## Al4InCu3La2 (P-4m2)
r2SCAN meta-GGA results
quadrupole coupling size (In): 185 MHz
highest NQR line (In): 30.8 MHz